Within HSE06, a N dopant on a Se site (N_Se) (next to 2 Cu and 2 Ge) in orthorhombic Cu2GeSe3 (1 in 15) is found to have a DOS within ~0.4 eV of EF of 0.154 states/eV per atom.

The (001) face of AgPd6Fe2 [C2/m] (7.6 Å film) was studied in PBEsol, where its DOS within ~0.2 eV of EF equals 0.737 states/eV per atom, its spin polarization near EF equals -58.95 % and its highest spin magnetic moment among all atomic sites equals 3.393 μB.

Within PBEsol, NiPtCo3Fe5 [P4mm] is found to have a lowest zone-center optical phonon frequency (negative if imaginary) of 64.22 cm^-1.

A neutral missing Se atom (v_Se) (site 5 of 6) in MoZrPdSe6 [Cm] (27-atom cell) was studied in HSE06, where its DOS within ~0.4 eV of EF equals 0.236 states/eV per atom.

A sheet of Ti2TaHfSe8 [Cm] (2 layers) was studied in rVV10, where its cleavage energy Ecl equals 0.45 J/m2.

Within r2SCAN, the (100) face of IrV5 [Cmmm] (6.4 Å film) is found to have a mean nearest-neighbour (NN) spacing of 2.507 Å, a slab thickness d between the centres of the outermost atoms of 4.357 Å and a smallest interatomic separation of 2.463 Å.

Within OFR2, a Cd dopant on an In site (Cd_In) in Cu3InO2 [Ibam] (16.7% Cd) is found to have a DOS within ~0.4 eV of EF of 0.211 states/eV per atom.

Zn substituting for Pt (next to 6 Pd and 6 Pt) in YPt2Pd3 [C2/m] (1 in 12) was studied in r2SCAN, where its energy of substitution equals -0.44 eV.